Computed values

α-gallium nitride, Mn at the Ga position, neutral, 4 unpaired electrons, 1e20 defects/cm³, averaged over directions / PBEsol (partly with r2SCAN force constants) + T-matrix and Boltzmann transport (remark: the same calculation in r2SCAN missed its lab check; leaves out scattering by the defect's spin or reorientation; from a small supercell, whose images affect the defect strongly; sensitive to a small gap between the defect's levels) / lattice thermal conductivity at 300 K with defect scattering from the mass difference only 206 W/mK / κ_L (300 K, defect IFC perturbation only) 129 W/mK
tetragonal (P42/nmc) HfO2 with Zr on 75% of the cation sites, stress-free, one quasi-random Zr24Hf8O64 cell / LDA (remark: the same calculation in r2SCAN+rVV10 missed its lab check) / energy referenced to the polar Pca21 structure 24.6 meV per formula unit
a-InGaZnO (In:Ga:Zn = 1:1:2), Zn atom (bonded to 4 O; to 5 O without the defect; 3.49 Å from the defect) at interstitial H (charge +1; as a hydroxyl; nearest metals Zn at 2.2 Å, Zn at 2.5 Å, Zn at 2.5 Å, In at 2.7 Å and Zn at 3.1 Å) / r2SCAN (remark: not checked against measurements; a learned potential made the glass; without the cell's charged background, about 0.2 eV higher per unit of positive charge; with the core hole its sign may differ) / initial-state chemical shift of the Zn 1s binding energy from its mean in the defect-free film 0.22 eV / initial-state contribution to the Zn 1s binding energy shift, referenced to the same atom with no defect present 0.05 eV
the gas-phase silylation TiI4 + SiH4 → Ti(SiH3)I3 + HI / transition-state theory with Eckart tunneling on ωB97M-V//ωB97X-D3(BJ) (remark: not checked against measurements) / base-10 logarithm of the high-pressure-limit probability of reaction per collision at 100 °C -28.3 / base-10 logarithm of the high-pressure-limit probability of reaction per collision at 200 °C -22.8 / base-10 logarithm of the high-pressure-limit probability of reaction per collision at 300 °C -19.2 / base-10 logarithm of the high-pressure-limit probability of reaction per collision at 400 °C -16.7
the reaction Nb(CH3)3Cl* → Nb(CH3)3* + Cl* on Si-terminated NbSi2(10-12) / harmonic transition-state theory on rev-vdW-DF2 (remark: this method missed its lab check on barriers; the barrier may be far too high, as the path may not begin at the reactant's lowest pose) / log10(k_f/s⁻¹) at 200 °C 7.9 / log10(k_f/s⁻¹) at 300 °C 8.7 / log10(k_f/s⁻¹) at 400 °C 9.3
amorphous Al₂O₃ with 7.2 OH per 100 Å² of surface, reaction O-[C3H9Si]* + MoOCl4 → O-MoCl4(O[C3H9Si])* at a full inhibitor layer of (dimethylamino)trimethylsilane (bound by SiMe3(NMe2) + H* → SiC3H9* + C2H7N; 2.7 per nm²), 1.11 nm² cell, gas at 10 Pa / transition-state theory on optB88-vdW//r2SCAN+rVV10 (remark: not checked against measurements; an unconfirmed saddle; one patch of a glass that a learned potential made; the product can fall back, so it assumes a further step that takes 1 s; the slab has a lower form; with estimated vibrations) / log10 of the net turnover frequency in s⁻¹ at 250 °C, neglecting competing reactions -8.8 / log10 of the net turnover frequency in s⁻¹ at 400 °C, neglecting competing reactions -7.1 / log10 of the net turnover frequency in s⁻¹ at 550 °C, neglecting competing reactions -7.6
α-cristobalite SiO₂(101) surface with 4.9 single silanols/nm², etch step (*O)3Si(NH2) + HCl(g) → (*O)2SiCl(NH2) + *OH (HCl breaking the Si-O back bond), 1.63 nm² cell / rev-vdW-DF2//r2SCAN+rVV10 (remark: not checked against measurements) / ΔE_ads prior to reaction (< 0 when bound) -0.35 eV / reaction energy ΔE_r (product relative to isolated reactants) 1.08 eV / reaction energy from separated reactants to product at the most favorable site found 0.10 eV
P atom adsorbed on the Mo(321) surface / RPBE//rev-vdW-DF2 (remark: the same calculation in rev-vdW-DF2 missed its lab check) / reaction energy of formation from gaseous PH₃ and gaseous H₂ -2.27 eV